ordered Ta₀.₅Nb₂.₅Te₄ [Pm, #6] by DFT (r2SCAN) -> avg. distance from Nb to its 8 NNs 2.891 Å, avg. distance from Ta to its 8 NNs 2.884 Å
ordered Ta₀.₅Nb₀.₅WMo₂ [P2/m, #10] by DFT (r2SCAN) -> avg. distance from Nb to its 8 NNs 2.761 Å, avg. distance from W to its 8 NNs 2.761 Å
ordered Ta₂.₅Nb₀.₅Cd₂ [Cmmm, #65] by DFT (r2SCAN) -> avg. distance from Nb to its 8 NNs 2.785 Å